At the PBEsol level, an orthorhombic CuSe2(010) slab (film 6.1 angstroms in thickness) shows a DOS within ~0.2 eV of EF of 0.511 states/eV per atom.